DFT results

formula	method	remark	result
a single Al adatom on Ir(111) under 3% of biaxial tension	r²SCAN+rVV10	not checked against measurements; the program warned about an electronic state	hopping diffusion barrier in the easiest direction 0.363 eV
single Au atom adsorbed on the Cu(110) surface at a biaxial tensile strain of 3%	r²SCAN+rVV10	not checked against measurements	hopping diffusion barrier in the easiest direction 0.376 eV; hopping diffusion barrier in the second easiest direction 1.183 eV; barrier for exchange with a surface atom 0.409 eV